Formula & Space group & System & Functional & Remark & ¹⁷⁷Hf principal hyperfine coupling constant (smallest in magnitude) [MHz] & ¹⁷⁷Hf A-tensor eigenvalue of intermediate magnitude [MHz] & Hafnium-177 hyperfine interaction tensor eigenvalue farthest from zero [MHz] \\
\hline
HfO2 & Pca2_1 & Ta_{Hf}–Y_{Hf} center, charge -1, spin 1/2, about C1 symmetry, nucleus: Hf with 7 O at 2.03 to 2.24 Å, 3.39 Å from the atom with the most spin & hybrid DFT (HSE06) & hardly checked against measurements for such a metal; the electron may be partly the host's own; the isotropic part lacks core polarization & 7.43 & 8.07 & 8.57 \\